First-principles data

## hydroxylated anatase TiO2(001), with 4.7 terminal OH per nm², Mo atom (bonded to 6 F, and to O of the surface) of intact adsorbed MoF6, coverage 0.78 per nm²
PBEsol ΔSCF on r2SCAN+rVV10 geometries results
remark: not checked against measurements; the real surface's full reconstruction is left out; at best metastable, as a reacted form is lower; less sure, as electrons probably drifted into a level that the hole pulls down; less sure for a transition metal in a compound
ΔBE(Mo 3d5/2) vs. gas-phase MoF6 (reference Mo bonded to 6 F): -3.25 eV

## AlN(10-10), with one OH on each top Al and one H on each top N, Mo atom (bonded to 2 O and 2 Cl, and to 2 O of the surface) of intact adsorbed MoO2Cl2, coverage 1.08 per nm²
PBEsol ΔSCF on r2SCAN+rVV10 geometries results
remark: not checked against measurements; the surface is metastable, as it has a lower form; less sure, as electrons probably drifted into a level that the hole pulls down; less sure for a transition metal in a compound
chemical shift of the molybdenum 3d5/2 binding energy relative to Mo with 2 O and 2 Cl neighbours in MoO2Cl2 vapour: -2.34 eV

## Ir(111), with a quarter layer of O in fcc hollows (2×2), Mo atom (in Cl3MoO; bonded to O and 3 Cl, and to O of the surface) of reacted MoOCl4 (split into Cl3MoO (on Ir and O) and Cl (on Ir)), coverage 0.98 per nm²
PBEsol ΔSCF on r2SCAN+rVV10 geometries results
remark: not checked against measurements; other products may be lower; less sure for a transition metal in a compound
work-function-corrected Mo 3d5/2 binding-energy shift (φ of the adsorbate-free surface added) relative to Mo coordinated by O and 4 Cl in the free MoOCl4 molecule: -4.03 eV